DFT results

With SG4, we obtain for AuNiPdZn3 in I4/mmm, No. 139 a V/N of 13.5 Å3/atom.
Calculations on a Mg atom occupying a Ge lattice site (Mg_Ge) in A15-type GeV3 (1 in 8) with GGA-PBEsol yield a substitutional energy of 3.45 eV.
Calculations on Pb4S3 in C2/m, No. 12 with GGA-PBEsol yield a lattice parameter along the a axis of 6.815 Å, a b-axis lattice constant of 3.949 Å, a length of lattice vector c of 13.87 Å, a density of 8.343 g cm⁻³, a mean NN distance of 2.890 Å and an average distance from S to its 6 nearest neighbors of 2.920 Å.
With HSE, we obtain for Re substituting for Mo (10-fold site) in WMoS2Te2 in Pmm2 (1 in 4) a calculated widest band gap in the vicinity of the Fermi level of 0.297 eV and a calculated energy separation between the highest filled and lowest empty states of 0.000 eV.
Calculations on the (110) surface plane of BiGaHf2Pt2 in I-42d, No. 122 (4.5 Å film) with LDA yield a vacuum work function of 4.32 eV.
With GGA-PBEsol, we obtain for a Sc atom occupying a La lattice site (Sc_La) in Au5La in P6/mmm, No. 191 (1 in 6) a density of states N(E) averaged over approximately EF ± 0.4 eV of 0.515 states/eV per atom.
With rev-vdW-DF2, we obtain for a neutral Se interstitial in Hf3Se4Te2 in C2/m (27-atom cell) a calculated widest band gap in the vicinity of the Fermi level of 0.252 eV and a calculated energy separation between the highest filled and lowest empty states of 0.252 eV.
Calculations on the (110) surface plane of AgLaYZn in P4mm, No. 99 (10.2 Å film) with HSE (remark: doubtful: it includes the strain energy of another functional's geometry) yield a surface energy of 0.95 J/m².
Calculations on a Bi atom occupying a Pb lattice site (Bi_Pb) (site 1 of 2) in NaO6Pb2Sc in R3, No. 146 (1 in 6) with GGA-PBEsol yield a substitutional energy of -0.30 eV.
With HISS, we obtain for N substituting for O (site 2 of 4) in RbEuS2O8 in C2/c (1 in 32) a calculated energy separation between the highest filled and lowest empty states of 2.330 eV, a net magnetic moment of the simulation cell (spin only) of 25 μ_B and a maximum site-projected spin moment of 5.966 μ_B.
With GGA-PBEsol, we obtain for the (100) surface of Pd5Sn in C2/m (4.1 Å film) a density of states N(E) averaged over approximately EF ± 0.2 eV of 1.274 states/eV per atom.
Calculations on an In atom occupying a Hg lattice site (In_Hg) in HgMnTe2 in R-3m, No. 166 (1 in 7) with SOGGA yield a density of states N(E) averaged over approximately EF ± 0.4 eV of 0.508 states/eV per atom, a spin polarisation in the vicinity of the Fermi level of 3.82 %, a net magnetic moment of the simulation cell (spin only) of 23.21 μ_B and a maximum site-projected spin moment of 3.331 μ_B.